First-principles data

## NbTi3Si4 [Pmmm], under +1% of biaxial strain in the (001) plane (on the ordered crystal's own axes)
PBE results
electronic density of states near the Fermi level (within about 0.4 eV): 0.602 states/eV per atom

## TaNbWP3 [P3m1, #156], substitutional vanadium impurity at the Ta site, 1 in 4
PBEsol results
electronic density of states near the Fermi level (within about 0.4 eV): 0.360 states/eV per atom

## Sn4Si3Ge5 [Cm, #8]
PBE+D3(BJ) results
electronic density of states near the Fermi level (within about 0.4 eV): 0.076 states/eV per atom
SnSi2–SnGe2 mixing energy (Cm endmembers as reference): 6.910 meV per atom

## V5S4 [I4/m, #87], substitutional Se impurity at the S site, 1 in 12
r2SCAN+rVV10 results
electronic density of states near the Fermi level (within about 0.4 eV): 0.602 states/eV per atom